Computed values

According to r2SCAN+U and HSE06, CaLaFeWO6 (P1) has a square of the largest thickness-shear coupling factor k of 0.5 %, a max. e31,f (clamped film) of 0.41 C/m² and an energy-harvesting figure of merit FOM_max of 0.73 GPa. At the r2SCAN+rVV10 and r2SCAN level, MgCdTe2 (Cm, monoclinic) shows a square of the largest thickness-shear coupling factor k of 1.1 %, a max. e31,f (clamped film) of 0.14 C/m² and an energy-harvesting figure of merit FOM_max of 0.3 GPa. According to r2SCAN meta-GGA, Nb3O7F (Cm, monoclinic) has a square of the largest thickness-shear coupling factor k of 3.1 %, a max. e31,f (clamped film) of 0.72 C/m² and an energy-harvesting figure of merit FOM_max of 3.4 GPa. At the r2SCAN meta-GGA level, Ti3Ni4Bi4 (I-42m, tetragonal) shows a square of the largest thickness-shear coupling factor k of 2.2 %, a max. e31,f (clamped film) of 0.64 C/m² and an energy-harvesting figure of merit FOM_max of 1.6 GPa. At the r2SCAN meta-GGA level, Cu2ZnSiTe3S (Cm, monoclinic) shows a square of the largest thickness-shear coupling factor k of 0.2 %, a max. e31,f (clamped film) of 0.13 C/m² and an energy-harvesting figure of merit FOM_max of 0.2 GPa. At the r2SCAN and HSE06 level, La5Gd3O12 (P1, triclinic) shows a square of the largest thickness-shear coupling factor k of 0.0 %, a max. e31,f (clamped film) of 0.04 C/m² and an energy-harvesting figure of merit FOM_max of 0.01 GPa. According to r2SCAN meta-GGA, ZnGa2SiAs4 (I-42m, tetragonal) has a square of the largest thickness-shear coupling factor k of 0.4 %, a max. e31,f (clamped film) of 0.19 C/m² and an energy-harvesting figure of merit FOM_max of 0.3 GPa. According to r2SCAN meta-GGA, CaHPO4 (P1) has a square of the largest thickness-shear coupling factor k of 1.1 %, a max. e31,f (clamped film) of 0.14 C/m² and an energy-harvesting figure of merit FOM_max of 0.26 GPa.